the aqueous oxidation of the Ge-Ge bond of GeF3-GeH3 (a cluster model of germanium) by HO2⁻, 3 further explicit waters, etchant at 1 mol/L, multistep oxidation | ωB97M-V/C-PCM//B3LYP-D4 (remark: this method missed its lab check) | G(fifth intermediate, adduct) − G(separated reactants) at 25 °C -9.8 kJ/mol | Gibbs energy of the sixth transition state relative to the separated reactants (Ge-O forms, Ge-Ge breaks and Ge-O breaks, 25 °C) -5.9 kJ/mol | Gibbs energy of the sixth intermediate relative to the separated reactants (with the bond broken and nothing in its place, 25 °C) -86.6 kJ/mol | relative Gibbs energy of the post-reaction complex (25 °C, separated reactants as zero) -453.5 kJ/mol